DFT results

hexagonal AgPt5 (space group P-62m) was studied in optB88-vdW, where its energy of formation equals 0.08 eV per atom.